DFT results

GeCSi<sub>6</sub> (Pm) | PET-OMAD-S (machine-learned potential) | excess enthalpy over a mechanical mixture of R3m GeSi<sub>3</sub> and R3m CSi<sub>3</sub> 40.48 meV/atom